Simulation summary

α-cristobalite SiO2(101) with 4.9 single silanols per nm², band of the wag of CH2 bonded to C and Si (mixed with the rock of CH3 bonded to C; one mode per cell) at the reacting site after the step O-H* + Si(nPr)(OMe)3 → O-Si(nPr)(OMe)2* + MeOH, 1.6 nm² cell / DFT (PBEsol) (remark: not checked against measurements; the product may have lower forms; rough, from few k-points) / infrared intensity (per cell, summed over both in-plane directions): 29 km/mol
a-InGaZnO4 model prepared by cooling at 270 K/ps, O atom (bonded to 1 In, 1 Ga and 1 Zn; 3.63 Å from the defect) at an O vacancy holding one H (charge -1; as H on metal; the missing O was bonded to 2 In, 1 Ga and 1 Zn; nearest metals Zn at 1.8 Å, In at 1.8 Å, Ga at 1.9 Å, In at 2.7 Å and Ga at 3.3 Å) / DFT (r2SCAN) (remark: such values missed their lab check; a learned potential made the glass; it may ionize in a larger cell; metals trap two of the electrons, and in HSE06 such forms are almost never as stable as charge +1; includes a lasting rearrangement of the glass) / quadrupole coupling C_Q of ¹⁷O: 4.57 MHz / field-gradient asymmetry η: 0.16